cleavage of the Si–H bond in SiH(SiH3)(OH)-H (Si cluster model) by aqueous OH⁻, microsolvated by 3 extra waters, 1 mol/L etchant, associative route by DLPNO-CCSD(T)/CBS//B3LYP-D4 plus ωB97M-V/SMD solvation (remark: this method missed its lab check; the change with temperature is unreliable) => lg(k/s⁻¹) per bond from Eyring theory at 80 °C and c(etchant) = 1 mol/L 3.6
aqueous-phase B–O bond breaking in the BF2-OSi(OH)3 borosilicate-glass cluster model by anionic OH⁻ with N(CH3)4⁺, with 3 extra water molecules treated explicitly, 1 mol L⁻¹ preassembled etchant, via an associative pathway by LC-ωPBE-D3(BJ)/SMD//B3LYP-D4 (remark: this method missed its lab check; the change with temperature is unreliable) => log10 of the reaction rate per bond in 1/s from the Eyring equation at 80 °C with the preassociated etchant complex at 1 M -1.5
the aqueous cleavage of the Al-N bond of Al(OH)F(H2O)-NHAl(OH)2(H2O) (a cluster model of AlN) by HF, 3 further explicit waters, etchant at 1 mol/L, a path on which the metal first binds the new group by PBE0-D3(BJ)/SMD//B3LYP-D4 (remark: this method missed its lab check; the change with temperature is unreliable; the metal has fewer neighbors than in many solids, so may react far more easily than its film; the metal may hold too few waters; ωB97M-V's barriers on metals are below measured ones; forms with a further bridge, which can be much lower, were left out) => lg(k/s⁻¹) per bond from Eyring theory at 80 °C and c(etchant) = 1 mol/L 4.8
neutral aqueous hydrolysis of Si(OH)2F–OSi(OH)3 (a cluster mimicking SiO2) at the Si–O bond, microsolvated with 1 extra H2O, in neat H2O, associative (via adduct) by PBE0-D3(BJ)/SMD//B3LYP-D4 (remark: this method missed its lab check; the change with temperature is unreliable) => log10 of the reaction rate per bond in 1/s from the Eyring equation for pure water at 80 °C 0.3, log10 of the reaction rate per bond in 1/s from the Eyring equation for pure water at 160 °C 0.9
cleavage of the Ge–Si bond by aqueous OH⁻ in the GeH2(SiH3)-SiH3 cluster model of SiGe, 1 M etchant, +6 explicit H2O, direct reaction, no adduct formed by r²SCAN-D4/SMD//B3LYP-D4 (remark: this method missed its lab check; the change with temperature is unreliable; ωB97M-V's barriers for Ge and SiGe are far above those from measured etch rates) => lg(k/s⁻¹) per bond from Eyring theory at 80 °C and c(etchant) = 1 mol/L -7.2
aqueous cleavage of the Si-Si bond of SiH-Si at a corner of a ten-atom cage cut from silicon and capped with H, as on a (111) face (a cluster model of silicon) by HF with H3O⁺, extra explicit H2O: 3, etchant: 1 mol/L, preassociated, pathway: direct, no adduct by r²SCAN-D4/SMD//B3LYP-D4 (remark: this method missed its lab check; the change with temperature is unreliable) => log10 of the reaction rate per bond in 1/s from the Eyring equation at 80 °C with the preassociated etchant complex at 1 M -12.0
cleavage of the Ge–Si bond by aqueous HF2⁻ in the GeH2(SiH3)-SiH3 cluster model of SiGe, 1 M etchant, +2 explicit H2O, direct reaction, no adduct formed by LC-ωPBE-D3(BJ)/SMD//B3LYP-D4 (remark: this method missed its lab check; the change with temperature is unreliable; ωB97M-V's barriers for Ge and SiGe are far above those from measured etch rates) => lg(k/s⁻¹) per bond from Eyring theory at 80 °C and c(etchant) = 1 mol/L -13.2
H2O2/HCl oxidation of the Ge-Ge bond in GeH2(OH)-GeH3, a cluster model of germanium, in water, stepwise oxidation by 1 molar preassociated etchant with 3 added explicit waters by r²SCAN-D4/SMD//B3LYP-D4 (remark: this method missed its lab check; the change with temperature is unreliable; ωB97M-V's barriers for Ge and SiGe are far above those from measured etch rates) => log10 of the reaction rate per bond in 1/s from the Eyring equation at 80 °C with the preassociated etchant complex at 1 M 1.5
the aqueous cleavage of the Si-O bond of Si(NH2)3-OSiH3 (a cluster model of silicon oxynitride) by HF2⁻ with NH4⁺, 3 further explicit waters, etchant at 1 mol/L, its parts already together, associative path by ωB97M-V/C-PCM//B3LYP-D4 (remark: this method missed its lab check; the change with temperature is unreliable; probably overstates the barrier, as another protonated group would leave first) => log10 of the reaction rate per bond in 1/s from the Eyring equation at 80 °C with the preassociated etchant complex at 1 M -0.9
aqueous cleavage of the Si-B bond of SiF3-BH3⁻ (a cluster model of boron-doped silicon) by water, associative pathway in pure water, 3 extra explicit H2O by DLPNO-CCSD(T)/CBS//B3LYP-D4 plus ωB97M-V/SMD solvation (remark: this method missed its lab check; the change with temperature is unreliable) => log10 of the reaction rate per bond in 1/s from the Eyring equation for pure water at 80 °C -10.3, log10 of the reaction rate per bond in 1/s from the Eyring equation for pure water at 160 °C -7.6
Si–O cleavage reaction SiF3–OTi(OH)3 + F⁻ in water (titanium silicate cluster model), microsolvated by 3 extra waters, 1 mol/L etchant, associative route by LC-ωPBE-D3(BJ)/SMD//B3LYP-D4 (remark: this method missed its lab check; the change with temperature is unreliable; the metal has fewer neighbors than in many solids, so may react far more easily than its film; the metal may hold too few waters; forms with a further bridge, which can be much lower, were left out) => lg(k/s⁻¹) per bond from Eyring theory at 80 °C and c(etchant) = 1 mol/L 5.5
the aqueous cleavage of the Si-O bond of Si(OSiH3)(CH3)2-OSiH3 (a cluster model of a low-k organosilicate) by H3PO4 with H3O⁺, 3 further explicit waters, etchant at 1 mol/L, its parts already together, associative path by PBE0-D3(BJ)/SMD//B3LYP-D4 (remark: this method missed its lab check; the change with temperature is unreliable) => log10 of the reaction rate per bond in 1/s from the Eyring equation at 80 °C with the preassociated etchant complex at 1 M -1.4, log10 of the reaction rate per bond in 1/s from the Eyring equation at 160 °C with the preassociated etchant complex at 1 M -0.6
cleavage of the Al–P bond by HCl in water for the AlCl2(H2O)-PH2 cluster model of AlP, pathway with the new ligand coordinating to the metal first, 3 additional explicit waters, preformed etchant complex at 1 mol/L by ωB97M-V/C-PCM//B3LYP-D4 (remark: this method missed its lab check; the change with temperature is unreliable; the metal has fewer neighbors than in many solids, so may react far more easily than its film; the metal may hold too few waters; ωB97M-V's barriers on metals are below measured ones) => log10 of the reaction rate per bond in 1/s from the Eyring equation at 80 °C with the preassociated etchant complex at 1 M 4.7
reaction in which H2O2 oxidizes the Si-Si bond of the silicon model cluster Si(SiH3)(OH)2-SiH3 in water, stepwise oxidative pathway, 1 M etchant, 4 added explicit waters by ωB97M-V/C-PCM//B3LYP-D4 (remark: this method missed its lab check; the change with temperature is unreliable) => lg(k/s⁻¹) per bond from Eyring theory at 80 °C and c(etchant) = 1 mol/L -2.8
H3PO4-facilitated reaction of water with SiH3-H that breaks the Si–H bond in aqueous solution, 1 M etchant, +3 explicit H2O, direct reaction, no adduct formed by LC-ωPBE-D3(BJ)/SMD//B3LYP-D4 (remark: this method missed its lab check; the change with temperature is unreliable) => lg(k/s⁻¹) per bond from Eyring theory at 80 °C and c(etchant) = 1 mol/L -7.0, lg(k/s⁻¹) per bond from Eyring theory at 160 °C and c(etchant) = 1 mol/L -4.8
Si–O bond cleavage in SiF3-OGa(OH)2(H2O) (gallium silicate cluster model) by HF2⁻ in aqueous solution, microsolvated by 3 extra waters, 1 mol/L etchant, associative route by ωB97M-V/C-PCM//B3LYP-D4 (remark: this method missed its lab check; the change with temperature is unreliable; the metal has fewer neighbors than in many solids, so may react far more easily than its film; the metal may hold too few waters; forms with a further bridge, which can be much lower, were left out) => lg(k/s⁻¹) per bond from Eyring theory at 80 °C and c(etchant) = 1 mol/L 5.7